crystal; space group; method; remark; result
tetragonal MgAg2HfTe4; I-42m; DFT (PBEsol); -; "hole effective mass (harmonic mean over directions) 1.195 m₀; isotropic shear modulus μ (Hill approximation) 8.49 GPa; E_Hill 23.95 GPa; elastic stiffness c11 53.84 GPa; elastic stiffness c12 42.23 GPa; elastic stiffness c13 38.94 GPa"
RbSrBi; P4/nmm; WC; doubtful; hole effective mass (harmonic mean over directions) 1.007 m₀
Ba2AuAs; R3m; DFT (LDA); doubtful; hole effective mass (harmonic mean over directions) 1.150 m₀
monoclinic Na2LiNb3O6; Cm; r²SCAN+D3(BJ)-ATM; -; hole effective mass (harmonic mean over directions) 0.725 m₀
rhombohedral Li2CaMgCl6; R3; r²SCAN+D3(BJ); -; hole effective mass (harmonic mean over directions) 1.292 m₀
Y2PdZnO6; R-3; TASK; -; hole effective mass (harmonic mean over directions) 1.722 m₀
CsNaGe2H6; Pm; DFT (r2SCAN); doubtful; hole effective mass (harmonic mean over directions) 1.341 m₀
monoclinic Rb3At2IBr3Cl3; Cm; DFT (r2SCAN); doubtful; hole effective mass (harmonic mean over directions) 1.296 m₀
HgZn2Se3; Cc; BEEF-vdW; -; hole effective mass (harmonic mean over directions) 0.096 m₀
trigonal AlSiS3; P-31m; DFT (PBEsol); -; "hole effective mass (harmonic mean over directions) 0.489 m₀; isotropic shear modulus μ (Hill approximation) 44.46 GPa; E_Hill 110.0 GPa; elastic stiffness c11 164.6 GPa; elastic stiffness c12 46.36 GPa; elastic stiffness c13 33.51 GPa"
orthorhombic AlIn3O4; Amm2; HISS; doubtful; hole effective mass (harmonic mean over directions) 0.867 m₀
ZnIn2S2Te2; P1; DFT (PBEsol); -; "hole effective mass (harmonic mean over directions) 0.217 m₀; isotropic shear modulus μ (Hill approximation) 17.71 GPa; E_Hill 45.04 GPa; highest zone-center phonon frequency of the computed cell 296.2 1/cm; polycrystalline Poisson's ratio ν (Hill average) 0.272; polycrystalline longitudinal elastic wave velocity vl 3.299 km s⁻¹"
Na2TiTeO6; Fm-3m; DFT (LDA); doubtful; hole effective mass (harmonic mean over directions) 1.343 m₀
MgCdZn3Se5; Imm2; r²SCAN+rVV10; -; hole effective mass (harmonic mean over directions) 0.350 m₀
PbCl2F; I4/mmm; DFT (PBEsol); -; "hole effective mass (harmonic mean over directions) 0.534 m₀; highest zone-center phonon frequency of the computed cell 392.6 1/cm"
rhombohedral In3ScO6; R-3; DFT (PBEsol); -; "hole effective mass (harmonic mean over directions) 2.115 m₀; isotropic shear modulus μ (Hill approximation) 60.18 GPa; E_Hill 160.5 GPa; elastic stiffness c11 253.7 GPa; elastic stiffness c12 118.7 GPa"
TlInF2; Imma; rVV10; -; "hole effective mass (harmonic mean over directions) 1.308 m₀; highest zone-center phonon frequency of the computed cell 246.2 1/cm"
monoclinic Hg3NBr3; Pm; DFT (PBEsol); -; "hole effective mass (harmonic mean over directions) 0.990 m₀; isotropic shear modulus μ (Hill approximation) 6.34 GPa; E_Hill 17.74 GPa; polycrystalline Poisson's ratio ν (Hill average) 0.399; polycrystalline longitudinal elastic wave velocity vl 2.212 km s⁻¹"
rhombohedral In4AlP5; R3m; DFT (LDA); -; hole effective mass (harmonic mean over directions) 0.149 m₀
BiInS3; Cmc21; SCAN+rVV10; -; hole effective mass (harmonic mean over directions) 0.733 m₀
tetragonal RbLiZnSe2; I-4m2; TASK; doubtful; hole effective mass (harmonic mean over directions) 0.877 m₀
tetragonal ZnSc2ZrN4; I-4; mBJ; -; hole effective mass (harmonic mean over directions) 2.277 m₀
rhombohedral Sb2S2Se; R-3m; LDA (VWN); -; hole effective mass (harmonic mean over directions) 0.524 m₀
SbAsTeSe2; Cm; r²SCAN+D3(BJ); doubtful; hole effective mass (harmonic mean over directions) 0.290 m₀